At the r2SCAN meta-GGA level, W in place of Si at the coincidence-lattice heterointerface of C54 TiSi2(001) and Ru(0001) (substituting on the most open Si site, one solute atom per 0.79 nm², matched at 1:3 surface cells, rotated by 29.9°, Ru strained by 2% and 1.4%, with a the shortest axis and c the longest) (remark: not checked against measurements; an idealized interface, with no sites tried inside the Ru) shows a segregation energy from a substitutional site in bulk TiSi2 (negative if bound) of -0.17 eV.